Compound, Space group, Case, Functional, Result
YCo3Ni2, P6/mmm, "double counting: fixed, kelvin: 600", r²SCAN+DMFT at 600 K with a fixed double counting, magnetic-ion share of the DMFT DOS at the gap edge where that share is smaller (0 if gapless or if a wide band sets the gap) 0.00 %
C1 Th3 Tl1, Pm-3m, (1 1 1) surface plane, r²SCAN+rVV10, γ_surf 1.46 J/m^2